DFT results

Within r2SCAN+rVV10, an upper bound, Ba3Lu4O9 (R3) is found to have a depth of the polar well of 1.7 meV per atom and a barrier to reversing the polarisation of 1.7 meV per atom. ordered Mg0.8Cd0.2Se (P3m1) was studied in r2SCAN+rVV10, an upper bound, where its depth of the polar well equals 55.6 meV per atom and its barrier to reversing the polarisation equals 57.6 meV per atom. Within r2SCAN, an upper bound, ordered Mg0.2Zn0.8S (P3m1) is found to have a depth of the polar well of 154.1 meV per atom and a barrier to reversing the polarisation of 154.1 meV per atom. Within r2SCAN+rVV10, an upper bound, Ba5Ga6O14 (Cmc21) is found to have a depth of the polar well of -7.0 meV per atom and a barrier to reversing the polarisation of 119.6 meV per atom. Within r2SCAN+rVV10, an upper bound, CuZn2GaTe4 (I-42m) is found to have a depth of the polar well of 0.0 meV per atom and a barrier to reversing the polarisation of 0.0 meV per atom. Within r2SCAN+rVV10, an upper bound, K3GdI6 (C2) is found to have a depth of the polar well of 1.5 meV per atom and a barrier to reversing the polarisation of 61.4 meV per atom.